{"formula": "CaMgInSiSb", "sg": "P3m1", "xc": "r2SCANh", "calculated energy band gap [eV]": 0.63}
{"formula": "CsTb3Ni2Cu6Si6As2", "sg": "No. 115", "xc": "DFT-r2SCAN", "remark": "4f levels left out", "calculated energy band gap [eV]": 0.00}
{"formula": "ZnVO3F", "sg": "C2/m", "xc": "DFT-HSE06", "calculated energy band gap [eV]": 4.09}
{"formula": "K2Zn2ZrS5", "sg": "Cmc21", "xc": "DFT-r2SCAN", "calculated energy band gap [eV]": 1.92}
{"formula": "BiSc2SbO8", "sg": "No. 8", "xc": "r2SCAN+rVV10", "calculated energy band gap [eV]": 0.89}
{"formula": "WO3", "sg": "No. 185", "lab value": "WO3 (P21/c): band gap 2.8 eV (approximate)", "xc": "DFT-HSE06", "calculated energy band gap [eV]": 3.49}
{"formula": "Sr4Bi6O13", "sg": "No. 38", "xc": "DFT-HSE06", "calculated energy band gap [eV]": 3.00}
{"formula": "RbAg7Bi8F32", "sg": "P4/mmm", "xc": "r2SCAN0", "calculated energy band gap [eV]": 4.94}
{"formula": "PbPd3O4", "sg": "No. 74", "xc": "HSEsol", "calculated energy band gap [eV]": 1.01}
{"formula": "TlPbHgIn5(OH)16F8", "sg": "No. 2", "xc": "HSE06+D3", "calculated energy band gap [eV]": 2.74}
{"formula": "chalcopyrite CuGaS2", "lab value": "band gap 2.43 eV (chalcopyrite, direct)", "xc": "DFT-HSE06", "calculated energy band gap [eV]": 2.14}
{"formula": "Mg3C4H4I6", "sg": "No. 147", "xc": "DFT-HSE06", "calculated energy band gap [eV]": 2.53}
{"formula": "Zn3Te2Se", "sg": "No. 119", "xc": "DFT-HSE06", "calculated energy band gap [eV]": 1.98}
{"formula": "TlAuS2", "sg": "No. 100", "xc": "DFT-HSE06", "calculated energy band gap [eV]": 0.84}
{"formula": "Na2W2O7", "sg": "No. 64", "xc": "DD-r2SCANH with spin-orbit coupling", "calculated energy band gap [eV]": 6.95}
{"formula": "Mg5ScNb5SiO21", "sg": "No. 1", "xc": "r2SCANh", "calculated energy band gap [eV]": 4.95}